compound, space group, system, theory, total (electronic + ionic) dielectric constant passed to AMSET, effective polar phonon frequency in energy units [meV]
monoclinic P2 Sr1, P2₁/c, -, phonons at Γ and the response to a field (r2SCAN), 15.3, 22
chalcopyrite lithium indium telluride, -, -, phonons at Γ and the response to a field (r2SCAN+rVV10), 9.1, 21
monoclinic As1 S2 Sb2, C2/m, -, phonons at Γ and the response to a field (r2SCAN+rVV10), 87.0, 21
triclinic Cu2 O16 Sb4 Zn3, P1, -, phonons at Γ and the response to a field (r2SCAN+U), 13.5, 42
Zn2Si2SbP3, C2, -, phonons at Γ and the response to a field (r2SCAN), 12.5, 43
tetragonal ordered ZnTe₀.₅Se₀.₅, P4̄m2, -, phonons at Γ and the response to a field (r2SCAN+rVV10), 10.0, 28
orthorhombic ordered Mg₀.₇₅Zn₀.₂₅O, Pmn2₁, -, phonons at Γ and the response to a field (r2SCAN), 6.3, 82
triclinic K1 Sb2 Se4, P1̄, -, phonons at Γ and the response to a field (r2SCAN+rVV10), 22.9, 18
cubic Au3 Lu3 Sb4, I4̄3d, -, phonons at Γ and the response to a field (r2SCAN), 33.5, 12
monoclinic As3 Sb1 Se6, P2₁/m, -, phonons at Γ and the response to a field (r2SCAN+rVV10), 70.3, 15
tetragonal Ga2 Se2 Te1, I4₁md, "temperature: 900, bands: hse06, carriers: electrons, doping: 19", phonons at Γ and the response to a field (r2SCAN+rVV10), 8.9, 24
orthorhombic ordered CdTe₀.₂₅Se₀.₇₅, Pmm2, -, phonons at Γ and the response to a field (r2SCAN+rVV10), 10.2, 24
Al2TeSe4, I4/m, -, phonons at Γ and the response to a field (r2SCAN), 16.6, 28
orthorhombic Cd3 S2 Se1, Fdd2, -, phonons at Γ and the response to a field (r2SCAN+rVV10), 9.3, 33
tetragonal zinc thiogallate, P4̄2m, -, phonons at Γ and the response to a field (r2SCAN), 8.9, 37
tetragonal ordered AlSb₀.₅P₀.₅, I4̄2d, -, phonons at Γ and the response to a field (r2SCAN), 10.9, 52
tetragonal Ga4 Sb2 Se1 Si1, I4̄2m, -, phonons at Γ and the response to a field (r2SCAN+rVV10), 15.8, 25
scheelite-type strontium tungstate, -, -, phonons at Γ and the response to a field (r2SCAN+U), 8.7, 44
tetragonal Cd1 Cu2 O4, I4₁/a, -, phonons at Γ and the response to a field (r2SCAN+U), 13.4, 35
orthorhombic P2 S6 Tl2, Immm, "temperature: 600, carriers: holes, doping: 19", phonons at Γ and the response to a field (r2SCAN+rVV10), 16.8, 12
monoclinic dipotassium molybdate, C2/m, -, phonons at Γ and the response to a field (r2SCAN), 7.2, 29
half-Heusler HfNiSn, F-43m, -, phonons at Γ and the response to a field (r2SCAN), 23.4, 31
In6WO12, R-3, -, phonons at Γ and the response to a field (r2SCAN), 35.8, 59
wolframite indium tantalate, P2/c, -, phonons at Γ and the response to a field (r2SCAN), 17.1, 72